Relaxed structures from a DFT study of interstitial H near the interface of SiO2 on Si(110)

They can include metastable forms and reference structures, such as a clean host or a free molecule. Learned potentials proposed many of the starting structures, and made any amorphous part.

A periodic cell (H7O73Si152, charge -1), relaxed in r2SCAN:
232
Lattice="10.8886 0 0 0 11.5491 0 -0.1241 0.8352 31.0585" pbc="T T T"
Si 1.511 4.055 0.503
Si 1.517 0.3 0.591
Si 7.941 2.159 0.601
Si 7.967 6.082 0.589
Si 2.85 6.013 0.67
Si 1.442 7.882 0.655
Si 2.735 9.85 0.689
Si 6.647 0.205 0.814
Si 2.922 2.182 0.754
Si 6.683 4.13 0.82
Si 6.688 8.027 0.83
Si 8.08 9.916 0.771
Si 9.506 2.19 2.42
Si 0.032 4.103 2.416
Si 9.521 6.032 2.418
Si 0.02 0.288 2.471
Si 0.001 7.948 2.536
Si 9.546 9.898 2.597
Si 5.362 0.241 2.746
Si 4.067 6.027 2.686
Si 4.004 9.875 2.678
Si 4.067 2.199 2.775
Si 5.414 4.114 2.761
Si 5.388 7.98 2.756
Si 8.191 2.188 4.441
Si 8.196 6.036 4.437
Si 1.299 0.276 4.49
Si 1.291 4.12 4.458
Si 1.304 7.958 4.518
Si 8.187 9.892 4.538
Si 6.823 0.263 4.566
Si 2.645 2.2 4.603
Si 6.841 4.116 4.584
Si 2.66 6.036 4.551
Si 6.831 7.962 4.583
Si 2.645 9.892 4.565
Si 10.862 0.272 6.443
Si 9.503 2.192 6.413
Si 10.856 4.122 6.414
Si 9.501 6.047 6.413
Si 5.43 0.273 6.47
Si 4.06 2.2 6.484
Si 5.439 4.119 6.48
Si 4.062 6.039 6.454
Si -0.027 7.965 6.461
Si 5.431 7.967 6.481
Si 4.059 9.895 6.461
Si 9.51 9.893 6.477
Si 1.338 4.124 8.349
Si 1.346 0.274 8.373
Si 6.777 0.274 8.398
Si 2.706 2.201 8.402
Si 8.142 2.199 8.355
Si 6.781 4.123 8.405
Si 2.71 6.046 8.383
Si 8.138 6.052 8.351
Si 1.348 7.97 8.382
Si 6.773 7.973 8.415
Si 2.711 9.898 8.398
Si 8.138 9.897 8.393
Si 5.421 0.277 10.322
Si 4.058 2.203 10.329
Si 9.505 2.2 10.286
Si -0.025 4.131 10.277
Si 5.423 4.127 10.33
Si 4.062 6.052 10.314
Si 9.502 6.057 10.276
Si -0.012 7.976 10.313
Si 5.423 7.979 10.349
Si 4.059 9.902 10.338
Si 9.511 9.898 10.309
Si -0.018 11.824 10.304
Si 2.684 2.205 12.24
Si 8.146 2.202 12.221
Si 1.331 4.138 12.21
Si 6.787 4.132 12.248
Si 2.702 6.059 12.233
Si 8.148 6.062 12.21
Si 8.161 9.904 12.24
Si 1.329 11.824 12.247
Si 6.79 11.82 12.235
Si 1.339 7.984 12.257
Si 6.785 7.991 12.281
Si 2.702 9.909 12.273
Si 4.067 2.193 14.141
Si 9.514 2.204 14.141
Si -0.027 4.131 14.134
Si 4.084 6.076 14.143
Si 9.504 6.071 14.13
Si 5.415 4.121 14.168
Si -0.015 7.987 14.194
Si 5.419 8.005 14.222
Si 4.039 9.918 14.228
Si 9.503 9.903 14.178
Si -0.021 11.831 14.184
Si 5.424 11.835 14.154
Si 1.444 4.115 15.972
Si 2.707 6.07 16.034
Si 8.088 6.061 16.004
Si 2.767 2.179 16.089
Si 8.217 2.221 16.096
Si 6.788 4.112 16.077
Si 8.09 9.919 16.066
Si 1.304 11.869 16.144
Si 6.795 11.871 16.062
Si 1.305 7.983 16.161
Si 6.719 7.999 16.2
Si 2.665 9.923 16.179
Si 9.504 5.958 17.843
Si 0.173 4.206 17.888
Si 4.135 2.207 18.026
Si 9.609 2.373 18.047
Si 5.479 4.137 18.048
Si 4.027 5.992 17.967
Si 10.701 7.974 18.016
Si 9.414 9.964 17.987
Si 5.472 11.822 18.003
Si 5.269 7.949 18.148
Si 4.007 9.997 18.149
Si -0.072 11.844 18.102
O 8.582 5.579 19.144
H 3.228 2.194 19.213
O 8.634 2.856 19.277
O 1.042 4.339 19.294
O 3.095 5.982 19.319
O 6.468 11.757 19.311
O 6.39 4.173 19.408
O 8.486 10.042 19.351
O 0.869 11.604 19.432
O 3.151 10.307 19.53
O 6.008 7.659 19.602
Si 7.961 4.243 19.862
Si 1.927 5.334 20.228
Si 0.304 7.922 20.306
Si 7.407 10.839 20.26
Si 1.799 10.657 20.371
O 1.038 6.554 20.801
O 1.115 9.251 20.76
H 9.857 7.996 20.906
O 6.539 9.731 21.049
Si 5.992 8.207 21.124
O 8.112 11.827 21.316
O 8.175 4.359 21.4
O 2.562 4.508 21.445
O 2.02 11.439 21.749
O 4.498 8.271 21.772
O 6.809 7.255 22.138
O 5.01 3.965 22.348
O 3.121 2.092 22.372
Si 3.42 3.677 22.515
O 9.153 6.352 22.511
O 9.899 3.321 22.75
Si 7.724 0.798 22.81
O 6.74 2.062 22.76
Si 8.916 4.686 22.924
Si 2.14 0.952 22.965
Si 8.079 7.316 23.178
Si 6.189 3.453 23.372
Si 4.353 8.329 23.389
O 8.298 8.935 23.367
O 0.754 1.571 23.495
O 6.866 11.193 23.528
O 9.069 1.024 23.662
O 7.424 4.41 23.696
Si 10.191 2.185 23.838
O 3.058 9.188 23.792
O 2.981 4.048 24.04
O 4.1 6.837 23.991
O 5.688 8.977 24.051
H 9.658 5.003 24.184
Si 7.117 9.743 24.152
O 2.786 11.734 24.248
H 0.292 9.335 24.64
O 0.754 10.172 24.719
O 5.384 3.228 24.793
O 7.88 6.884 24.763
Si 2.366 10.262 24.785
Si 3.955 3.767 25.315
O 10.061 2.661 25.413
Si 3.613 6.651 25.529
O 2.006 6.88 25.65
O 7.534 9.953 25.705
O 10.288 7.167 25.935
Si 8.794 6.5 26.038
O 4.05 5.196 26.09
O 3.304 2.652 26.279
O 2.875 10.01 26.31
H 6.572 12.255 26.302
O 9.001 4.94 26.364
O 4.353 7.805 26.377
Si 9.456 3.438 26.688
Si 0.803 6.994 26.717
Si 6.738 10.882 26.775
Si 4.059 9.23 27.08
O 5.314 10.211 27.057
O 8.149 2.756 27.397
O 8.057 7.109 27.365
O 1.418 1.26 27.548
Si 2.683 2.252 27.695
O 0.85 5.726 27.696
O 1.047 8.264 27.683
O 10.531 3.476 27.922
O 7.51 10.877 28.2
O 9.9 12.006 28.329
O 2.202 3.595 28.476
O 9.711 9.405 28.475
O 3.768 1.461 28.61
Si 0.794 4.392 28.571
O 3.806 8.838 28.64
Si 7.475 3.355 28.741
O 7.39 4.955 28.7
Si 7.408 6.559 28.726
Si 0.576 12.095 28.722
Si 0.382 9.152 28.833
O 5.951 2.84 28.855
O 5.885 7.108 28.867
O 1.139 10.585 28.918
Si 8.957 10.79 28.85
Si 4.739 7.956 29.628
Si 4.825 2.044 29.677
O 8.29 6.998 30.042
O 8.324 2.919 30.075
O 0.543 4.772 30.135
O 0.705 1.313 30.151
O 0.477 8.487 30.307
O 3.764 6.948 30.445
O 5.541 0.875 30.538
O 8.867 10.865 30.464
O 5.491 8.973 30.639
H 3.555 10.692 30.609
O 4.022 3.014 30.698
H 5.587 5.012 30.76

A periodic cell (H7O73Si152, charge -1), relaxed in r2SCAN:
232
Lattice="10.8886 0 0 0 11.5491 0 -0.1241 0.8352 31.0585" pbc="T T T"
Si 1.518 4.108 0.53
Si 1.496 0.321 0.614
Si 7.923 2.162 0.636
Si 7.962 6.085 0.631
Si 2.87 6.05 0.688
Si 1.44 7.902 0.674
Si 2.724 9.875 0.706
Si 6.628 0.21 0.847
Si 2.901 2.207 0.764
Si 8.064 9.925 0.79
Si 6.673 4.138 0.853
Si 6.687 8.034 0.866
Si 9.505 2.205 2.439
Si 0.033 4.121 2.438
Si 9.522 6.045 2.447
Si 0.018 0.304 2.5
Si 0.002 7.962 2.556
Si 9.547 9.912 2.604
Si 4.07 6.046 2.709
Si 3.994 9.889 2.696
Si 5.343 0.257 2.774
Si 4.045 2.214 2.792
Si 5.401 4.124 2.788
Si 5.384 7.997 2.785
Si 1.297 0.287 4.513
Si 8.189 2.201 4.456
Si 1.289 4.132 4.48
Si 8.193 6.047 4.458
Si 1.301 7.97 4.539
Si 8.188 9.906 4.547
Si 6.82 0.276 4.581
Si 2.639 2.212 4.626
Si 6.838 4.126 4.602
Si 2.657 6.049 4.568
Si 6.833 7.977 4.603
Si 2.641 9.902 4.586
Si 9.503 2.202 6.425
Si 10.854 4.133 6.433
Si 9.5 6.057 6.431
Si 5.431 0.282 6.486
Si 10.86 0.281 6.462
Si 4.063 2.209 6.499
Si 5.439 4.13 6.496
Si 4.063 6.05 6.468
Si 5.432 7.977 6.497
Si 10.86 7.975 6.479
Si 4.061 9.905 6.476
Si 9.509 9.904 6.489
Si 1.351 0.281 8.386
Si 6.779 0.281 8.412
Si 2.709 2.208 8.416
Si 8.142 2.206 8.361
Si 1.343 4.131 8.362
Si 6.782 4.131 8.419
Si 2.713 6.054 8.396
Si 8.139 6.059 8.366
Si 1.351 7.978 8.396
Si 6.776 7.981 8.426
Si 2.714 9.904 8.413
Si 8.14 9.905 8.406
Si -0.013 0.28 10.312
Si 5.425 0.281 10.337
Si 4.063 2.207 10.341
Si 9.511 2.205 10.284
Si -0.019 4.136 10.288
Si 5.427 4.133 10.342
Si 4.066 6.058 10.327
Si 9.51 6.062 10.286
Si -0.007 7.982 10.326
Si 9.517 9.903 10.318
Si 5.428 7.984 10.357
Si 4.064 9.905 10.352
Si 2.688 2.208 12.249
Si 8.154 2.204 12.212
Si 1.337 4.141 12.22
Si 2.706 6.063 12.246
Si 8.159 6.064 12.218
Si 8.171 9.906 12.25
Si 6.799 11.82 12.247
Si 6.799 4.136 12.253
Si 1.342 7.986 12.27
Si 6.797 7.993 12.279
Si 2.706 9.909 12.285
Si 1.337 11.825 12.252
Si 4.082 2.194 14.14
Si 9.532 2.201 14.117
Si -0.013 4.134 14.148
Si 9.511 6.07 14.141
Si 5.423 4.125 14.168
Si 4.093 6.08 14.151
Si -0.007 7.987 14.211
Si 5.429 8.007 14.208
Si 4.046 9.913 14.238
Si 9.509 9.903 14.193
Si -0.007 11.825 14.19
Si 5.429 11.831 14.162
Si 8.216 2.208 16.046
Si 1.478 4.119 15.979
Si 8.077 6.064 16.002
Si 2.793 2.177 16.087
Si 6.791 4.105 16.077
Si 2.736 6.081 16.057
Si 8.09 9.922 16.079
Si 1.352 11.86 16.128
Si 6.785 11.863 16.079
Si 1.315 7.98 16.178
Si 6.71 8.003 16.188
Si 2.696 9.906 16.206
Si 9.508 5.949 17.822
Si 9.646 2.341 17.945
Si 0.186 4.205 17.877
Si 4.136 2.188 18.038
Si 5.463 4.122 18.038
Si 4.044 6.003 18.009
Si 10.681 7.975 18.013
Si 9.448 9.993 17.977
Si 5.472 11.799 18.039
Si -0.011 11.846 18.071
Si 5.329 7.946 18.178
Si 4.008 9.97 18.209
O 8.591 2.767 19.138
O 8.609 5.511 19.137
H 3.217 2.203 19.215
O 1.005 4.34 19.313
O 3.087 5.942 19.338
O 6.472 11.723 19.339
O 6.381 4.143 19.412
O 8.608 10.164 19.381
O 0.889 11.659 19.439
O 6.27 7.696 19.502
O 3.115 10.279 19.569
Si 7.967 4.146 19.736
Si 1.893 5.346 20.242
Si 0.245 7.935 20.306
Si 7.464 10.86 20.29
Si 1.765 10.671 20.398
O 0.99 9.303 20.748
O 0.999 6.575 20.777
H 9.8 7.939 20.929
Si 6.208 8.133 21.085
O 6.707 9.683 21.072
O 8.306 4.114 21.282
O 8.074 11.907 21.359
O 2.467 4.543 21.502
O 4.69 8.072 21.588
O 1.987 11.424 21.797
O 7.171 7.114 21.912
O 2.983 2.127 22.402
O 4.903 3.946 22.385
Si 3.304 3.701 22.575
H 2.736 8.116 22.722
O 6.543 1.979 22.844
Si 8.716 4.581 22.758
Si 7.619 0.778 22.862
O 9.233 6.113 22.862
Si 2.02 0.971 22.995
Si 8.115 7.255 23.248
Si 4.182 8.261 23.18
O 9.912 3.647 23.277
O 0.582 1.598 23.387
Si 6.044 3.401 23.415
O 8.447 8.842 23.414
O 7.334 4.36 23.594
O 6.911 11.079 23.553
O 8.916 1.222 23.702
O 5.906 8.613 23.676
H 1.13 8.968 23.779
Si 10.133 2.225 24.008
O 2.905 4.065 24.109
O 4.177 6.825 24.054
O 3.801 9.633 24.063
Si 7.109 9.567 24.082
O 1.095 9.704 24.401
O 2.581 11.878 24.367
O 7.834 6.819 24.819
Si 2.553 10.303 24.797
O 5.319 3.295 24.869
Si 3.881 3.838 25.395
O 10.132 2.501 25.616
Si 3.642 6.729 25.552
O 2.024 6.963 25.635
O 7.388 9.756 25.682
O 10.288 7.128 25.938
O 9.058 4.861 26.129
Si 8.807 6.464 26.055
O 3.998 5.257 26.166
H 6.712 12.183 26.174
O 3.251 2.71 26.357
O 4.332 7.888 26.44
O 2.767 10.098 26.411
Si 0.822 7.034 26.697
Si 6.716 10.818 26.701
Si 9.461 3.43 26.757
O 5.226 10.35 27.047
Si 4.004 9.32 27.111
O 8.123 2.79 27.428
O 8.12 7.016 27.418
O 1.358 1.299 27.606
O 0.911 5.738 27.654
O 1.026 8.269 27.715
Si 2.633 2.273 27.763
O 10.462 3.59 28.027
O 7.491 10.813 28.132
O 9.854 12.002 28.342
O 9.689 9.392 28.502
O 2.156 3.602 28.57
Si 0.79 4.47 28.612
O 3.716 1.466 28.664
O 7.348 4.949 28.74
O 3.816 8.918 28.686
Si 7.44 3.351 28.781
Si 7.402 6.551 28.771
Si 8.911 10.772 28.837
Si 0.523 12.103 28.763
O 5.921 2.822 28.869
O 5.9 7.155 28.877
Si 0.361 9.156 28.86
O 1.099 10.599 28.959
Si 4.745 8.002 29.638
Si 4.799 2.04 29.709
O 8.293 2.912 30.106
O 8.285 6.984 30.084
O 0.633 1.313 30.199
O 0.544 4.899 30.163
O 0.463 8.496 30.338
O 8.788 10.871 30.448
O 3.775 6.982 30.454
O 5.524 0.877 30.57
H 3.546 10.714 30.629
O 4.022 3.028 30.734
O 5.502 8.995 30.67
H 5.581 5.03 30.79

A periodic cell (H7O73Si152, charge -1), relaxed in r2SCAN:
232
Lattice="10.8886 0 0 0 11.5491 0 -0.1241 0.8352 31.0585" pbc="T T T"
Si 1.517 4.073 0.536
Si 1.513 0.304 0.614
Si 7.934 2.143 0.625
Si 7.966 6.069 0.637
Si 1.444 7.88 0.644
Si 2.865 6.021 0.682
Si 2.732 9.853 0.696
Si 6.627 0.199 0.826
Si 2.914 2.188 0.771
Si 6.68 4.119 0.841
Si 8.073 9.919 0.8
Si 6.694 8.023 0.854
Si 9.505 2.183 2.432
Si 0.03 4.099 2.434
Si 9.523 6.026 2.444
Si 0.017 0.283 2.487
Si 0 7.945 2.525
Si 9.543 9.894 2.613
Si 4.071 6.027 2.697
Si 3.996 9.87 2.686
Si 5.35 0.235 2.758
Si 4.059 2.195 2.789
Si 5.406 4.107 2.775
Si 5.386 7.98 2.77
Si 8.187 2.181 4.448
Si 1.295 0.268 4.502
Si 1.289 4.113 4.472
Si 8.191 6.029 4.453
Si 1.298 7.952 4.509
Si 6.819 0.256 4.571
Si 2.639 2.192 4.614
Si 6.838 4.108 4.592
Si 2.655 6.031 4.555
Si 6.829 7.957 4.596
Si 2.639 9.883 4.573
Si 8.184 9.885 4.552
Si 9.5 2.183 6.417
Si 10.85 4.114 6.423
Si 9.497 6.038 6.424
Si 10.857 7.956 6.449
Si 5.425 0.263 6.474
Si 10.857 0.262 6.452
Si 4.057 2.19 6.491
Si 5.433 4.109 6.483
Si 4.058 6.03 6.458
Si 5.426 7.957 6.49
Si 4.055 9.885 6.465
Si 9.506 9.884 6.486
Si 1.343 0.261 8.378
Si 6.772 0.262 8.399
Si 2.7 2.189 8.406
Si 8.136 2.187 8.352
Si 1.335 4.113 8.354
Si 6.775 4.111 8.406
Si 2.705 6.034 8.383
Si 8.13 6.039 8.358
Si 1.344 7.958 8.363
Si 6.768 7.961 8.421
Si 2.707 9.884 8.4
Si 8.132 9.885 8.399
Si 4.051 2.188 10.331
Si 9.502 2.185 10.277
Si -0.031 4.117 10.279
Si 5.416 4.112 10.328
Si 4.057 6.038 10.315
Si 9.498 6.043 10.279
Si -0.017 7.96 10.284
Si 4.054 9.887 10.339
Si 9.506 9.881 10.309
Si -0.026 11.807 10.305
Si 5.413 11.812 10.322
Si 5.418 7.964 10.353
Si 2.672 2.187 12.238
Si 8.139 2.184 12.204
Si 1.325 4.123 12.211
Si 6.784 4.116 12.24
Si 2.693 6.046 12.228
Si 8.145 6.043 12.215
Si 1.328 7.967 12.217
Si 8.155 9.887 12.24
Si 1.322 11.803 12.246
Si 6.785 11.8 12.231
Si 6.783 7.974 12.282
Si 2.694 9.888 12.268
Si 4.068 2.173 14.127
Si 9.517 2.184 14.11
Si -0.031 4.118 14.137
Si 4.073 6.062 14.143
Si 9.498 6.061 14.136
Si -0.011 7.971 14.148
Si 5.413 11.81 14.146
Si 5.404 4.107 14.152
Si 5.411 7.987 14.217
Si 4.026 9.895 14.228
Si 9.493 9.873 14.178
Si -0.03 11.803 14.181
Si 8.198 2.192 16.04
Si 1.466 4.1 15.963
Si 2.679 6.088 16.022
Si 8.091 6.052 16.024
Si 2.77 2.152 16.072
Si 6.785 4.102 16.05
Si 1.222 7.96 16.142
Si 8.099 9.887 16.086
Si 1.321 11.835 16.128
Si 6.789 11.83 16.05
Si 6.707 7.98 16.197
Si 2.638 9.862 16.169
Si 0.158 4.214 17.847
Si 9.562 6.028 17.824
Si 9.642 2.329 17.935
Si 4.136 2.176 18.012
Si 5.441 4.131 17.999
Si 3.985 5.994 17.97
Si 9.482 9.858 17.966
Si 5.456 11.775 17.988
Si -0.036 7.952 18.114
Si -0.071 11.785 18.061
Si 5.261 7.933 18.152
Si 3.964 9.966 18.157
O 8.595 2.792 19.137
O 8.633 5.557 19.135
H 3.222 2.179 19.195
O 0.974 4.349 19.296
O 3.072 5.959 19.342
O 8.551 10.021 19.345
O 6.448 11.665 19.306
O 6.382 4.186 19.365
O 0.825 11.565 19.437
O 6.059 7.652 19.596
O 3.132 10.305 19.557
Si 7.969 4.188 19.682
Si 1.877 5.332 20.218
Si 7.457 10.801 20.222
Si 1.761 10.63 20.374
O 1.126 9.231 20.815
O 1.023 6.493 20.916
H 9.864 7.966 20.983
Si 6.097 8.177 21.114
O 6.671 9.688 21.103
O 8.26 4.158 21.256
O 8.111 11.852 21.274
O 2.516 4.443 21.41
Si 0.386 7.913 21.38
O 1.955 11.466 21.75
O 4.622 8.24 21.803
O 6.963 7.192 22.097
O 4.976 3.983 22.341
O 3.152 2.078 22.397
Si 3.381 3.676 22.494
O 6.633 2.007 22.745
Si 8.722 4.598 22.711
Si 7.719 0.817 22.751
O 9.181 6.159 22.826
Si 2.105 0.98 22.944
O 0.572 8.023 22.996
O 9.976 3.724 23.214
Si 8.084 7.277 23.278
O 0.729 1.704 23.417
Si 6.101 3.396 23.359
Si 4.446 8.355 23.406
O 8.4 8.867 23.446
O 9.053 1.267 23.526
H 0.403 7.232 23.511
O 7.384 4.354 23.611
O 7.024 11.174 23.564
O 3.231 9.316 23.806
Si 10.219 2.295 23.934
O 2.953 4.065 24.024
O 4.116 6.874 23.999
O 5.819 8.93 24.065
Si 7.227 9.723 24.196
O 2.668 11.789 24.276
O 5.349 3.235 24.8
O 7.803 6.845 24.84
H 0.956 9.984 24.764
Si 2.388 10.274 24.801
Si 3.909 3.785 25.311
O 10.12 2.529 25.548
Si 3.604 6.675 25.524
O 1.994 6.892 25.622
O 7.609 9.951 25.755
O 10.281 7.105 25.892
O 9.035 4.861 26.116
O 4.03 5.213 26.077
Si 8.791 6.459 26.065
O 3.259 2.675 26.276
O 2.897 10.058 26.338
H 6.6 12.244 26.29
O 4.333 7.82 26.386
Si 9.459 3.424 26.723
Si 0.796 7.024 26.696
Si 6.768 10.881 26.795
O 5.348 10.195 27.04
Si 4.069 9.248 27.097
O 8.137 2.769 27.408
O 8.136 7.032 27.426
O 1.38 1.301 27.563
O 1.008 8.324 27.62
Si 2.655 2.28 27.706
O 0.866 5.784 27.71
O 10.484 3.582 27.971
O 7.501 10.906 28.236
O 9.885 12.029 28.351
O 2.181 3.631 28.472
O 9.696 9.427 28.492
O 3.746 1.484 28.605
Si 0.794 4.457 28.601
O 7.4 4.935 28.704
O 3.827 8.85 28.652
Si 0.563 12.118 28.745
Si 7.461 3.336 28.769
Si 7.42 6.535 28.779
Si 0.375 9.173 28.823
O 5.933 2.836 28.853
O 5.905 7.112 28.861
O 1.13 10.607 28.908
Si 8.95 10.811 28.887
Si 4.756 7.955 29.64
Si 4.805 2.049 29.686
O 8.31 2.891 30.089
O 8.296 6.974 30.084
O 0.7 1.327 30.171
O 0.553 4.826 30.158
O 0.51 8.476 30.273
O 3.776 6.945 30.444
O 5.524 0.88 30.54
O 8.871 10.878 30.495
O 5.514 8.968 30.643
H 3.548 10.698 30.611
O 4.002 3.025 30.696
H 5.603 5.01 30.764

A periodic cell (H7O73Si152, charge -1), relaxed in r2SCAN:
232
Lattice="10.8886 0 0 0 11.5491 0 -0.1241 0.8352 31.0585" pbc="T T T"
Si 1.505 4.095 0.541
Si 1.496 0.314 0.617
Si 7.919 2.159 0.645
Si 7.956 6.086 0.644
Si 2.856 6.041 0.684
Si 1.434 7.898 0.664
Si 2.724 9.867 0.706
Si 6.621 0.208 0.84
Si 2.89 2.202 0.786
Si 8.066 9.927 0.805
Si 6.669 4.135 0.854
Si 6.682 8.036 0.867
Si 9.503 2.19 2.439
Si 0.025 4.107 2.442
Si 9.518 6.033 2.45
Si 0.011 0.286 2.494
Si -0.006 7.95 2.542
Si 9.538 9.898 2.618
Si 4.066 6.032 2.698
Si 3.992 9.874 2.694
Si 5.343 0.239 2.768
Si 4.05 2.198 2.796
Si 5.397 4.112 2.785
Si 5.381 7.984 2.782
Si 1.296 0.264 4.505
Si 8.187 2.179 4.453
Si 1.29 4.111 4.477
Si 8.191 6.026 4.457
Si 1.3 7.949 4.52
Si 6.819 0.254 4.576
Si 2.638 2.189 4.623
Si 6.838 4.104 4.594
Si 2.656 6.028 4.559
Si 6.83 7.954 4.602
Si 2.64 9.881 4.581
Si 8.183 9.883 4.556
Si 9.507 2.172 6.418
Si 10.856 4.103 6.427
Si 9.503 6.027 6.423
Si -0.027 0.25 6.454
Si 5.432 0.253 6.48
Si 4.063 2.179 6.494
Si 5.44 4.098 6.485
Si 4.065 6.019 6.458
Si 5.433 7.946 6.497
Si 10.861 7.946 6.457
Si 4.063 9.875 6.469
Si 9.511 9.873 6.487
Si 1.354 0.241 8.374
Si 6.785 0.244 8.401
Si 2.708 2.17 8.407
Si 8.15 2.167 8.353
Si 1.346 4.094 8.355
Si 6.79 4.091 8.401
Si 2.716 6.016 8.384
Si 8.144 6.02 8.356
Si 1.357 7.941 8.365
Si 6.782 7.942 8.425
Si 2.719 9.866 8.405
Si 8.144 9.867 8.401
Si 4.067 2.16 10.324
Si 9.521 2.158 10.275
Si -0.012 4.09 10.284
Si 5.43 4.082 10.316
Si 4.076 6.01 10.311
Si 9.515 6.016 10.274
Si -0.002 7.936 10.285
Si 4.075 9.859 10.34
Si 9.523 9.857 10.31
Si -0.004 11.781 10.304
Si 5.43 11.786 10.322
Si 5.436 7.937 10.356
Si 8.159 2.144 12.198
Si 2.705 2.152 12.237
Si 1.353 4.086 12.213
Si 6.799 4.076 12.223
Si 2.723 6.009 12.231
Si 8.151 6.006 12.197
Si 1.364 7.935 12.204
Si 8.168 9.856 12.236
Si 1.362 11.763 12.234
Si 6.798 11.767 12.233
Si 6.798 7.941 12.288
Si 2.732 9.852 12.279
Si 4.098 2.13 14.129
Si 9.556 2.115 14.091
Si -0.012 4.065 14.132
Si 5.436 4.069 14.14
Si 4.111 6.032 14.143
Si 9.522 6.005 14.1
Si -0.017 7.922 14.095
Si 5.45 7.96 14.24
Si 9.514 9.842 14.168
Si 0.017 11.748 14.164
Si 5.446 11.764 14.159
Si 4.049 9.858 14.258
Si 8.232 2.106 16.006
Si 6.898 4.033 15.978
Si 1.488 4.051 15.955
Si 2.712 6.026 16.021
Si 8.13 6.032 15.988
Si 1.265 7.919 16.039
Si 2.793 2.103 16.065
Si 8.127 9.865 16.084
Si 1.359 11.775 16.113
Si 6.761 11.769 16.104
Si 6.741 7.948 16.235
Si 2.678 9.8 16.222
Si 9.556 5.947 17.823
Si 9.658 2.335 17.895
Si 5.562 3.969 17.874
Si 0.207 4.2 17.859
Si 4.151 5.82 17.871
Si 10.753 7.963 17.95
Si 4.186 2.071 17.97
Si 9.487 9.956 17.996
Si 5.327 11.548 18.01
Si -0.023 11.861 18.05
Si 5.239 7.863 18.165
Si 3.693 9.692 18.404
O 8.645 2.748 19.134
O 8.624 5.507 19.125
H 3.291 2.239 19.156
O 6.407 4.085 19.305
O 0.989 4.405 19.317
O 3.436 5.387 19.294
O 6.391 11.57 19.29
O 8.575 10.043 19.378
O 0.865 11.842 19.443
Si 1.632 8.213 19.483
O 6.046 7.602 19.615
Si 7.977 4.125 19.674
O 3.234 10.701 19.725
Si 2.074 5.3 20.134
Si 7.424 10.787 20.232
O 1.6 6.822 20.396
Si 1.762 10.883 20.4
O 1.118 9.397 20.533
Si 6.064 8.157 21.12
O 6.688 9.646 21.118
O 8.258 4.116 21.248
O 8.04 11.88 21.262
O 2.379 4.577 21.546
O 4.577 8.263 21.787
O 1.746 11.52 21.878
O 6.888 7.18 22.14
O 3.039 2.138 22.403
O 4.89 4.009 22.352
Si 3.294 3.732 22.545
Si 7.67 0.855 22.741
O 6.577 2.039 22.746
Si 8.683 4.629 22.694
H 0.712 7.904 22.673
O 9.139 6.192 22.755
Si 2.028 1.049 23.035
Si 6.044 3.436 23.348
O 9.916 3.775 23.272
Si 8.052 7.279 23.275
H 0.611 7.555 23.322
Si 4.41 8.382 23.393
O 8.374 8.874 23.427
O 9.013 1.311 23.497
O 0.692 1.788 23.555
O 7.319 4.412 23.566
O 7.003 11.2 23.562
O 3.179 9.337 23.779
Si 10.146 2.341 23.985
O 4.093 6.906 24.005
O 5.781 8.969 24.043
O 2.911 4.088 24.091
H 0.432 9.446 24.061
Si 7.201 9.741 24.177
O 2.67 11.831 24.316
O 5.327 3.274 24.807
O 7.807 6.857 24.841
O 0.782 10.008 24.758
Si 2.371 10.306 24.796
Si 3.9 3.82 25.353
Si 3.6 6.712 25.538
O 10.022 2.535 25.593
O 1.993 6.928 25.641
O 7.581 9.946 25.738
O 10.267 7.146 25.923
O 4.037 5.256 26.101
Si 8.783 6.492 26.082
O 9.013 4.894 26.155
H 6.66 0.722 26.287
O 3.274 2.708 26.329
O 2.862 10.076 26.328
O 4.337 7.867 26.383
Si 0.79 7.043 26.708
Si 9.409 3.453 26.766
Si 6.766 10.898 26.779
O 5.311 10.275 26.997
Si 4.056 9.296 27.086
O 8.084 2.802 27.439
O 8.106 7.065 27.433
O 1.361 1.318 27.572
Si 2.636 2.292 27.738
O 0.85 5.771 27.688
O 1.023 8.309 27.673
O 10.445 3.592 28.008
O 7.484 10.877 28.229
O 9.862 12.032 28.355
O 2.15 3.636 28.509
O 9.691 9.426 28.496
O 3.715 1.486 28.644
Si 0.767 4.471 28.613
O 3.835 8.909 28.648
O 7.366 4.968 28.73
Si 0.54 12.126 28.748
Si 7.418 3.369 28.798
Si 7.398 6.568 28.788
Si 0.367 9.182 28.841
O 5.892 2.867 28.878
O 5.886 7.149 28.869
O 1.116 10.62 28.916
Si 8.934 10.805 28.883
Si 4.739 7.997 29.641
Si 4.781 2.06 29.712
O 8.28 2.914 30.106
O 8.28 7.003 30.091
O 0.674 1.333 30.178
O 0.532 4.864 30.167
O 0.484 8.505 30.303
O 3.747 6.987 30.432
O 8.849 10.878 30.492
O 5.517 0.893 30.555
H 3.536 10.708 30.619
O 3.987 3.037 30.724
O 5.497 8.992 30.662
H 5.586 5.025 30.78
